DFT results

| formula | symmetry | functional | total magnetic moment per atom [μB per atom] |
|---|---|---|---|
| uranium nickel germanide UNiGe | Imm2, No. 44 | DFT-r2SCAN | 0.00 |
| Cl1 Cr1 F1 | Pmmn, No. 59 | DFT-PBE | 0.00 |
| KSrBi intermetallic | F-43m, No. 216 | DFT-PBE | 0.00 |
| Sc5Ni4Cd intermetallic | P4/mmm, No. 123 | DFT-r2SCAN | 0.00 |